Task: estimate the PBEsol result for MgLaAg2Al (space group I-4m2).
Answer: formation energy from the elements -0.27 eV atom⁻¹

Q: What does r2SCAN give for LaYP2 (space group P4/mmm)?
A: The volume is 25.5 Å^3/atom.

Task: estimate the HSE06 result for RbK2H2F (space group I4/mmm) (+0.75% biaxial strain parallel to (001)).
Answer: computed band gap 4.85 eV

Task: estimate the HSE06 result for FeAsTe (space group P21/c) (-1% [010] uniaxial strain).
Answer: maximum distance from Te to its first-shell neighbors 2.655 angstrom and average transverse strain 0.123 %

Task: estimate the PET-OMat-S (machine-learned potential) result for ScAgCr2O8 (space group I-4m2) (at 5 GPa).
Answer: volume 12.2 Å^3/atom

Q: What does HSE06 give for InGa2P2Sb (space group Cm)?
A: The computed direct band gap is 1.179 eV and the directional harmonic mean hole mass ⟨1/m_h*⟩⁻¹ is 0.161 mₑ.

Measurements on unstrained Au3Cu (ordered L1_2, Pm-3m) find a band gap of 0 eV (metallic, no gap).
Q: What does MS1 give for L12 Au3Cu (+1.2% shear, axes [110] and [001])?
A: The computed band gap is 0.00 eV.

Q: What does r²SCAN+D3(BJ) give for Ga4Al3P3Sb4 (space group R3m)?
A: The volume is 24.9 Å^3/atom.